DFT results

## MoSeTe (space group P-6m2), +1% equibiaxial strain in (0001)
PET-OMat-S+D3(BJ) (machine-learned potential) results
volume: 22.2 Å³/atom